Calculated properties

crystal; symmetry; method; remark; highest Γ-point phonon frequency [1/cm]
BaNiPb3; I4mm, #107; DFT-HSE06; without LO-TO splitting; 163
In2CoAu3Sn3; P3m1, #156; SevenNet-l3i5 (machine-learned potential); "not the ground state; doubtful: it relaxed to a cell whose proportions differ from the given one's by over 8%; without LO-TO splitting"; 168
PbHg4Te5; I-4m2, #119; PET-OMat-S (machine-learned potential); without LO-TO splitting; 121
RbNaGeF6; P312, #149; DFT-PBEsol; without LO-TO splitting; 578